[B3LYP] jamesonite (FePb4Sb6S14) (remark: it relaxed far from the starting structure): calculated energy band gap = 2.56 eV
[revPBE+D3] potassium gallium tin selenide KGaSnSe4 (I222, no. 23): calculated energy band gap = 1.55 eV; vs measured: KGaSnSe4 (γ, cubic, Pa-3): band gap 2.1 eV